Within PBEsol (partly with r²SCAN force constants) + T-matrix and Boltzmann transport, substitutional tungsten on the boron site in c-boron nitride (charge state q = 0, spin S = 1/2, defect density 1×10²⁰ cm⁻³) (remark: the same calculation in r2SCAN missed its lab check; leaves out scattering by the defect's spin or reorientation; from a small supercell, whose images affect the defect strongly; the force constants are rough; sensitive to a small gap between the defect's levels) is found to have an average phonon-defect relaxation rate 1/τ at 3 THz, mass mismatch only of 10 ns⁻¹, an average phonon-defect relaxation rate 1/τ at 4 THz, mass mismatch only of 93 ns⁻¹, an average phonon-defect relaxation rate 1/τ at 6 THz, mass mismatch only of 480 ns⁻¹, an average phonon-defect relaxation rate 1/τ at 8 THz, mass mismatch only of 110 ns⁻¹, an average phonon-defect relaxation rate 1/τ at 12 THz, mass mismatch only of 53 ns⁻¹ and an average phonon-defect relaxation rate 1/τ at 16 THz, mass mismatch only of 58 ns⁻¹.
one added water molecule (whole or as two hydroxyls) in amorphous Ga-Zn oxide (Ga:Zn = 2:1) (at a site beside a void where it rests at charge 0 as a whole molecule, with O bonded to Zn at 2.14 Å, Fermi level at the conduction band minimum, against water vapour) was studied in HSE06 (relaxed in HSE06) (remark: a learned potential made the glass; not checked against measurements, and a related check on crystals missed; without dispersion; one site in one model), where its energy of formation for charge state 0 equals -0.46 eV.
a stack of Al2O3 on 4H-SiC(0001) (interface 1, the Si face, (0001), of 4H-SiC against Al2O3) was studied in r²SCAN (remark: one small model of the interface; the same calculation in HSE06 missed its lab check), where its valence band offset (VBM of 4H-SiC less that of amorphous Al2O3) equals 1.22 eV and its conduction band offset (CBM of amorphous Al2O3 less that of 4H-SiC) equals 0.55 eV.
Within r²SCAN+rVV10, a free-standing (100) film of 6 cation layers cut from rutile (P42/mnm) TiO2 (2×2 cell, with 5 H2O taken up on each face per 54 Å² cell) (remark: not checked against measurements) is found to have a surface relaxation of the metal-layer spacing d_1,2 compared with the bulk crystal (first layer outermost, mean of both surfaces) of -1.3 %, a surface relaxation of the metal-layer spacing d_2,3 compared with the bulk crystal (first layer outermost, mean of both surfaces) of 1.5 % and a surface relaxation of the metal-layer spacing d_3,4 compared with the bulk crystal (first layer outermost, mean of both surfaces) of -0.8 %.